CsRbK₂Ca₄As₄ (space group I4mm) was studied in SevenNet-l3i5 (machine-learned potential), where its softest optical mode frequency at q = 0 (negative if unstable) equals 35.30 cm^-1.